Calculated properties

At the optB86b-vdW level, neutral W_{Mo} in WMoSe4 (R3m) (24-atom cell, chemical potentials of the pure elements) (remark: doubtful: it includes the strain energy of another functional's geometry) shows an E_f of 0.39 eV.
At the DFT-HSE06 level, neutral Sc_{Ga} in ScGaAlN3 (P63mc) (36-atom cell, chemical potentials of the pure elements) (remark: doubtful: it includes the strain energy of another functional's geometry) shows an E_f of -2.49 eV.
According to PET-OMAD-S (machine-learned potential), a neutral W-on-Ir antisite (next to 12 Ir) in WIr7 (Fm-3m) (32-atom cell, W-rich) has an E_f of -1.33 eV.
According to r²SCAN+SOC, neutral V_{Ti} (site 1 of 5) in Ti12PtIn3 (P4/mmm) (32-atom cell, chemical potentials of the pure elements) (remark: doubtful: it includes the strain energy of another functional's geometry) has an E_f of 1.05 eV.
At the TPSS level, neutral V_{Hf} in MgHfNi4 (F-43m) (24-atom cell, chemical potentials of the pure elements) (remark: doubtful: it includes the strain energy of another functional's geometry) shows an E_f of 3.30 eV.
At the DFT-r2SCAN level, neutral Pt_{Pd} (site 1 of 2) in PtPd3Te8 (C2/m) (36-atom cell, chemical potentials of the pure elements) shows an E_f of -0.26 eV.
At the BLYP level, neutral V_{Mg} in CaMgGe (P31m) (27-atom cell, chemical potentials of the pure elements) (remark: doubtful: it includes the strain energy of another functional's geometry) shows an E_f of 1.24 eV.
According to DFT-r2SCAN, a neutral Ga-on-Sb antisite (site 7 of 7) in In6GaSb7 (P1) (28-atom cell, from the pure elements) has an E_f of 1.50 eV.
According to DFT-HSE06, a neutral Pd vacancy (next to 4 Mn and 8 Pd) in MnCoPd6 (P4/mmm) (32-atom cell, from the pure elements) (remark: doubtful: it includes the strain energy of another functional's geometry) has an E_f of 1.48 eV.
At the r²SCAN-L level, a neutral Se vacancy (site 1 of 3) in a sheet of WMoSSe3 (36-atom cell, from the pure elements) (remark: doubtful: it includes the strain energy of another functional's geometry) shows an E_f of 2.31 eV.
According to SevenNet-0 (machine-learned potential), neutral Cu_{Mg} in Mg2Cu5Ga4 (Fmmm) (33-atom cell, chemical potentials of the pure elements) has an E_f of 0.58 eV.
At the N12 level, a neutral Sr vacancy (site 2 of 2) in Sr3Fe2SnO9 (P-3) (45-atom cell, from the pure elements) (remark: doubtful: it includes the strain energy of another functional's geometry) shows an E_f of 7.15 eV.
At the DFT-PBEsol level, neutral V_{Sr} (next to 4 Sn and 12 Zn) in Sr2Zn5Sn3 (P4mm) (30-atom cell, chemical potentials of the pure elements) shows an E_f of 3.13 eV.
According to BEEF-vdW, neutral V_{Pb} in Sr2TiPbO6 (P21/c) (40-atom cell, chemical potentials of the pure elements) (remark: doubtful: it includes the strain energy of another functional's geometry) has an E_f of 6.49 eV.
At the r²SCAN+rVV10 level, a neutral Mn vacancy (site 1 of 2) in Co2Mn3O8 (C2/m) (26-atom cell, from the pure elements) (remark: doubtful: it includes the strain energy of another functional's geometry) shows an E_f of 5.88 eV.
According to SevenNet-l3i5+D3(BJ) (machine-learned potential), neutral In_{P} (site 2 of 3) in In2PAs (Pmm2) (32-atom cell, chemical potentials of the pure elements) has an E_f of 1.69 eV.
According to DFT-HSE06, neutral P_{Sb} (site 1 of 2) in Al5P2Sb3 (Imm2) (30-atom cell, chemical potentials of the pure elements) (remark: doubtful: it includes the strain energy of another functional's geometry) has an E_f of -0.71 eV.
At the MS-PBEl level, a neutral Y vacancy (15-fold site) in Y3AlN (Cmcm) (30-atom cell, from the pure elements) (remark: doubtful: it includes the strain energy of another functional's geometry) shows an E_f of 2.72 eV.
According to optB88-vdW, neutral V_{As} in SrAg6As2 (P4/mmm) (36-atom cell, chemical potentials of the pure elements) (remark: doubtful: it includes the strain energy of another functional's geometry) has an E_f of 0.44 eV.
At the r²SCAN-L level, neutral Zn_{Ca} (site 1 of 2) in Ca3ZnO4 (Pmn21) (32-atom cell, chemical potentials of the pure elements) (remark: doubtful: it includes the strain energy of another functional's geometry) shows an E_f of 3.29 eV.
According to DFT-HSE06, neutral Ga_{As} in Ga4N3As (Pm) (32-atom cell, chemical potentials of the pure elements) (remark: doubtful: it includes the strain energy of another functional's geometry) has an E_f of 0.87 eV.
At the DFT-PBEsol level, neutral V_{Te} (next to 1 Hg and 3 Mg) in MgCd2HgTe4 (P3m1) (32-atom cell, chemical potentials of the pure elements) shows an E_f of 2.21 eV.
According to TM, a neutral Pt-on-Ag antisite in Pt7Ag (Fm-3m) (32-atom cell, Ag-rich) (remark: doubtful: it includes the strain energy of another functional's geometry) has an E_f of 0.36 eV.
According to DFT-PBEsol, neutral H_{i} in YAuSi (Pnma) (24-atom cell, chemical potentials of the pure elements) has an E_f of -0.28 eV.